At the DFT-PBEsol level, Al$_2$Co$_2$Ti$_3$ in No. 12 ((001) in-plane biaxial strain of -1.5%) shows an electronic DOS in a window of about ±0.2 eV centered on the Fermi energy of 0.874 states/eV per atom, a total energy per atom referenced to zero strain of 3.750 meV/atom and a ⟨σ$_∥$⟩ (tension positive) of -2.914 GPa.
At the DFT-PBE level, Hf2ZrTiO8 in Pmm2 shows an a-axis length of 3.554 angstrom, a b of 3.557 angstrom, a cell parameter along the c axis of 10.48 angstrom, a ρ of 7.818 g/cm3, a mean nearest-neighbor separation of 2.028 angstrom and a minimum distance from Ti to its nearest neighbors of 1.988 angstrom.
At the PBE+D3(BJ) level, AsClTa in No. 160 shows an enthalpy of formation of -0.49 eV atom⁻¹.
According to DFT (LDA), TiPtSe4 in P-3m1 (on the lattice of CrPtSe4) has an electronic DOS in a window of about ±0.2 eV centered on the Fermi energy of 0.325 states/eV per atom.
According to HSE06@PBE, Cd$_2$SSe in No. 156 (pressurized to 2 GPa) has a theoretical band gap of 1.69 eV.
In the lab, unstrained Cu2O (Pn-3m) shows a band gap of 2.0 eV (bulk). At the GW (G0W0@LDA) level, Cu2O in Pn-3m (+3% uniaxial strain along [111], other dimensions held) shows a theoretical band gap of 1.30 eV.
At the GFN1-xTB (tight binding) level, MoW$_7$ in No. 12 ([010] axis strained uniaxially by -0.8%) shows a V/N of 17.1 Å^3/atom.
According to DFT-PBE, TaP in I41md (+3.38% shear strain between [100] and [001]) has a total energy per atom referenced to zero strain of 6.040 meV/atom and a shear component of the stress tensor of 3.717 GPa.
According to DFT-PBEsol, SrBi in Cmcm (at 3 GPa) has a theoretical band gap of 0.00 eV.
At the PBE0@PBE level, a sheet of SnW3Se6Te2 (remark: doubtful: the step to a band edge, which was taken from another method's bands, may not hold here) shows a theoretical lowest direct band-gap energy E$_{dir}$ of 0.905 eV.
In experiments on unstrained AlN (P63mc), the density is 3.3 g/cm³ (ceramic, AlN > 97%). In experiments on unstrained AlN (wurtzite, P63mc), a = 3.111, c = 4.978 Å (bulk macrocrystals). At the DFT-PBEsol level, aluminium nitride ([0001] axis strained uniaxially by +1%) shows an a-axis length of 3.109 angstrom, a cell parameter along the c axis of 5.039 angstrom, a ρ of 3.228 g/cm3, a mean nearest-neighbor separation of 1.895 angstrom, a minimum distance from N to its nearest neighbors of 1.895 angstrom and a longest N bond length in the first coordination shell of 1.912 angstrom.
According to SevenNet-l3i5 (machine-learned potential), Li$_4$OS$_3$Ti in No. 36 has an incompressibility of 38 GPa.